La6NiPt2 in P21/c, #14 / DFT-r2SCAN / net magnetization: 0.027 T / spin polarization at E_F: -6 %
K3NaU2Te6 in C2/m / r2SCAN+rVV10 / net magnetization: 0.11 T / spin polarization at E_F: 100 %
CaNbNi10 in Pmmm, #47 / DFT-r2SCAN / net magnetization: 0.29 T / spin polarization at E_F: -45 %
TlSnVF6 in P1, #1 / r2SCAN+U / net magnetization: 0.16 T